[LDA on r2SCAN+rVV10 geometries] Al_Zr + V_O complex at the (010)-plane 180° domain wall in Pca2₁ orthorhombic ZrO2, wall propagation by O passage through the cation plane, tetragonal mode flipped with zero polar-layer shift (local Pbca stacking), total defect charge +1, sites (0, 0, 0) and (-0.25, -0.25, -0.25) of the nonpolar prototype cell, 3-fold O site, areal pair density 1/(54 Å²) (remark: not checked against measurements; the defect partly reverses its neighbours; the defect changes its form as the wall passes; a layer can be half reversed, so the wall's places are only nominal; a lower form, in which an atom hops or much of the host moves, isn't counted; uncorrected for its images' field, which can attract the wall): energy barrier for the domain wall to step through the defect in the easier direction = 0.615 eV, energy barrier for the domain wall to step through the defect in the harder direction = 0.732 eV, maximum cumulative energy rise as the domain wall passes the defect, easier direction = 0.949 eV, overall barrier to wall passage through the defect, higher-barrier direction = 1.278 eV